First-principles data

According to PBEsol, the band of the rock of NH2 bonded to Si (3 modes per cell) at the reacting site before the step N-H* + SiMe3(NMe2) → N-SiMe3* + HNMe2 on Si(100)-(2×1) with 0.5 ML NH<sub>2</sub> and 0.5 ML H (one of each on every dimer, NH<sub>2</sub> all on one side of the row) (in-plane cell area of 1.2 nm²) (remark: not checked against measurements) has an IR intensity per cell with the field normal to the surface of 0.1 km/mol.

At the rev-vdW-DF2 level, the band of the N-H stretch of hydrogen-bonded NH2 bonded to Si (the lower in wavenumber of 2 such; one mode per cell) at the reacting site before the step N-Hf(NH2)(NMe2)2* + NH3 → N-Hf(NH2)2(NMe2)* + HNMe2 (earlier: Hf(NMe2)4 binds at N-H and loses NMe2 as HNMe2, then NH3 replaces the grafted group's NMe2 with NH2, releasing HNMe2) on β-Si<sub>3</sub>N<sub>4</sub>(0001) with 6.0 NH<sub>2</sub>/nm² and 6.0 NH/nm² (in-plane cell area of 1.5 nm²) (remark: not checked against measurements) shows an IR intensity per cell with the field normal to the surface of 91 km/mol.

According to rev-vdW-DF2, the band of the bend of OH bonded to Si (the 2nd highest in wavenumber of 6 such; one mode per cell) at the reacting site before the step Si-O-H* + HfCl4 → Si-O-HfCl3* + HCl (earlier: SiCl4 binds at O-H and loses Cl as HCl, then H2O replaces the grafted group's Cl with OH, releasing HCl (three times)) on (101)-oriented alpha-cristobalite SiO<sub>2</sub> with 4.9 Q3 Si-OH surface sites per nm² (in-plane cell area of 1.6 nm²) (remark: not checked against measurements) has an IR intensity per cell with the field normal to the surface of 13 km/mol.

According to PBEsol, the band of the bend of OH bonded to two Hf (the 2nd highest in wavenumber of 6 such; 2 modes per cell) on amorphous HfO<sub>2</sub> with 6.7 OH/nm² (in-plane cell area of 1.2 nm²) (remark: not checked against measurements; one small patch, and a learned potential made the glass) has an IR intensity per cell with the field normal to the surface of 13 km/mol.

According to rev-vdW-DF2, the band of the O-H stretch of OH bonded to Ga and In (one mode per cell) at the reacting site before the step O-H* + O-HfCl3* → (O)2HfCl2* + HCl (earlier: HfCl4 binds at O-H and loses Cl as HCl) on amorphous InGaZnO<sub>4</sub> with 6.9 OH/nm² (in-plane cell area of 1.2 nm²) (remark: not checked against measurements; one small patch, and a learned potential made the glass) has an IR intensity per cell with the field normal to the surface of 19 km/mol.

At the r²SCAN+rVV10 level, the band of the antisymmetric Pt-C stretch of CH3 bonded to Pt (mixed with the skeletal bend at CH bonded to two C and Pt; 3 modes per cell) at the reacting site after the step Pt(MeCp)Me3 → C9H15Pt* + H* (Pt(MeCp)Me3 dissociates at a C-H bond of the ring's methyl) on Ru(0001), with a quarter layer of O in hcp hollows (2×2) (1.0 nm² cell) (remark: not checked against measurements; the product may have lower forms) shows an IR intensity per cell with the field normal to the surface of 2.6 km/mol.

According to rev-vdW-DF2, the band of the bend of OH bonded to two Al (the 2nd highest in wavenumber of 3 such; one mode per cell) at the reacting site after the step O-H* + (O)2HfCl2* → (O)3HfCl* + HCl (earlier: HfCl4 binds at O-H and loses Cl as HCl, then the grafted group loses Cl as HCl to another O-H) on OH-terminated α-Al<sub>2</sub>O<sub>3</sub>(0001) with 15.3 bridging OH nm⁻² (in-plane cell area of 1.4 nm²) (remark: not checked against measurements; the product may have lower forms) has an IR intensity per cell with the field normal to the surface of 4.6 km/mol.

At the r²SCAN+rVV10 level, the band of the Ge-P stretch of PH2 bonded to Ge (one mode per cell) at the reacting site after the step PH3(g) → PH2* + H* (at the two atoms of one dimer (bare Ge and bare Ge)) on bare Ge(001) slab with the (2×1) reconstruction (in-plane cell area of 2.6 nm²) (remark: not checked against measurements; the product may have lower forms) shows an IR intensity per cell with the field normal to the surface of 1.3 km/mol.